| Compound | Case | Functional | Remark | Binding energy offset of the cobalt 2p3/2 photoemission peak from the substrate's own peak [eV] |
|---|---|---|---|---|
| (111)-oriented CoSi₂ with a bare surface ending in the atomic planes Si, Co, Si | Co atom (in C4CoO4; bonded to 4 C, and to Si of the surface; Co-C 1.76 to 1.83 Å, Co-surface Si 2.46 Å) of reacted Co2(CO)8 (split into 2 × C4CoO4 (on Co and Si)), areal coverage of 0.91 per square nanometer | RPBE ΔSCF on r2SCAN+rVV10 geometries | its lab check passed, but had no case like this; other products may be lower; less sure for a transition metal in a compound | 1.63 |